DFT results

Formula & Space group & Case & Functional & Remark & Heat of formation [eV atom⁻¹] & experimental value \\
\hline
GeSb₂Se₂Te₂ & - & 2D form & rev-vdW-DF2 & doubtful: it includes the strain energy of another functional's geometry & -0.14 & - \\
SnInLiSb₂ & P4̄m2 & - & PBEsol & doubtful: it includes the strain energy of another functional's geometry & 0.01 & - \\
MoTiN₂ & P6̄ & - & r2SCAN & doubtful: it includes the strain energy of another functional's geometry & -1.25 & - \\
AlIn₃B₂N₆ & Amm2 & - & PET-OMAD-S (machine-learned potential) & doubtful: it includes the strain energy of another functional's geometry & 0.01 & - \\
Ti₂HfGeO₈ & P2/m & - & LDA & doubtful: it includes the strain energy of another functional's geometry & -3.11 & - \\
ZrNbCN & R3m & - & PET-OMAD-S (machine-learned potential) & - & -1.25 & - \\
Ga2AlN3 & C2/c & - & LDA & doubtful: it includes the strain energy of another functional's geometry & -0.94 & - \\
B₅P₂As₂Sb & I4̄m2 & - & PET-OMAD-S+D3(BJ) (machine-learned potential) & - & -0.06 & - \\
Mg₃PbS₂Se₂ & Cmmm & - & AM05 & - & -1.10 & - \\
GaMoMg₁₄ & Amm2 & - & r2SCAN & doubtful: it includes the strain energy of another functional's geometry & 0.10 & - \\
Cd₅SeTe₄ & R3m & - & PBEsol & - & -0.39 & - \\
Pt₃ZrS₄Se₄ & P2/m & - & PBEsol & doubtful: it includes the strain energy of another functional's geometry & -0.56 & - \\
AuHgPbSb2 & Cm & - & PET-MAD-S 1.6 (machine-learned potential) & - & 0.05 & - \\
Al₂GaBN₄ & P3m1 & - & LDA & doubtful: it includes the strain energy of another functional's geometry & -1.22 & - \\
Al2Si2O7 & C2/c & - & revPBE & doubtful: it includes the strain energy of another functional's geometry & -2.72 & Al2Si2O7 (metakaolinite): formation enthalpy = -792.7 kcal/mol, or -3.125 eV/atom (298 K) \\
AgNaB₂Te₄ & I422 & - & PBE+D3(BJ) & doubtful: it includes the strain energy of another functional's geometry & 0.08 & - \\
Li2NiCuO4 & Imma & - & PBEsol & - & -1.26 & - \\
NiPtRuFe₃ & P3m1 & - & PBE & not the ground state; doubtful: it includes the strain energy of another functional's geometry & 0.13 & - \\
strontium dioxide (SrO₂) & I4₁/amd & - & PBEsol & - & -1.22 & SrO2 (I4/mmm): formation enthalpy = -2.22 eV/atom (298 K) \\
PbIn₂ZnO₆ & P6̄m2 & - & PBE & - & -1.13 & - \\
WSnO₅ & I4mm & - & WC & doubtful: it includes the strain energy of another functional's geometry & -1.75 & - \\
GaIn₂As₃ & I4̄m2 & - & PBEsol & - & -0.22 & - \\
tetrairon mononitride (Fe₄N) & Pm3̄m & - & PBE & doubtful: it includes the strain energy of another functional's geometry & -0.07 & formation enthalpy = -2.55 kcal/mol (298 K) \\
RuZrCa₂O₆ & P4/mmm & - & SevenNet-0 (machine-learned potential) & not the ground state & -2.37 & - \\